Computed values

Q: What does AM05 give for Al2NP in P3m1 (-1% biaxial strain in the (0001) plane) (remark: without LO-TO splitting)?
A: The top zone-centre optical mode is 642 cm^-1.

Q: What does LDA give for TaNb3As2Sb2 in Pmm2?
A: The ΔEf is -0.38 eV per atom.